Computed values

CdN$_{2}$ (No. 139) by LDA → lowest optical phonon at the zone centre (negative if imaginary) -189.4 cm⁻¹
rhombohedral double perovskite Ba$_{2}$BiO$_{6}$Sb, under biaxial strain of +1.6% in the (10$\bar{1}$0) plane, other dimensions fixed by PBEsol → lowest optical phonon at the zone centre (negative if imaginary) -26.05 cm⁻¹